First-principles data

| Crystal | Space group | Method | Remark | Result |
|---|---|---|---|---|
| SrAg₂F₈ | I422 | hybrid DFT (HSE06) | doubtful: two programs disagree under PBEsol | reflectance at 589 nm 5.576 % |
| LaLuO₃ | P2/c | DFT (r2SCAN) | doubtful | hole mass (harmonic mean over directions) 2.180 m_e |